bixbyite In<sub>2</sub>O<sub>3</sub>, N<sub>O</sub>–N<sub>O</sub> pair, charge +2, spin 1, about C2 symmetry, nucleus: In with 4 O at 2.10 to 2.14 Å and 2 N at 2.25 Å, 2.25 Å from the atom with the most spin | DFT-HSE06 (remark: the isotropic part lacks core polarization) | ¹¹⁵In HFC tensor principal value closest to zero -123 MHz | principal ¹¹⁵In hyperfine coupling constant of intermediate magnitude -151 MHz | A(¹¹⁵In) principal value (largest in magnitude) -158 MHz